DFT results

- rhombohedral Mg2ZnMoO6 (space group R3, No. 146): r²SCAN (remark: signs depend on the cell's orientation) second harmonic generation (SHG) coefficient d31 8.55 pm/V, second harmonic generation (SHG) coefficient d22 3.53 pm/V, second harmonic generation (SHG) coefficient d11 -1.72 pm/V, second harmonic generation (SHG) coefficient d33 -1.02 pm/V
- SrAg2O4 (space group I41/a): r²SCAN vibrational free energy at 50 K 59 meV per atom, vibrational free energy at 100 K 57 meV per atom, vibrational free energy at 200 K 46 meV per atom, vibrational free energy at 298 K 27 meV per atom, vibrational free energy at 600 K -69 meV per atom, vibrational free energy at 1000 K -252 meV per atom